Formula & System & Theory & Remark & Al 2p3/2 BE (vs. E$_{vac}$ of the adsorbate-free surface, one-point calibration to experiment) [eV] \\
\hline
a-Al$_{2}$O$_{3}$ (7.2 OH/nm²) & surface Al atom (bonded to 5 O, and to N of the adsorbate; 1.8 Å below the adsorbate-free surface's top heavy atom) beside intact adsorbed SiH3(NEt2), coverage 0.90 × 10¹⁴ cm⁻² & PBEsol ΔSCF on r2SCAN+rVV10 geometries & its lab check passed, but had no case like this; one small patch, and a learned potential made the glass; the surface is metastable, as it has a lower form; its calibration, in a metal, may not carry over & 79.57 \\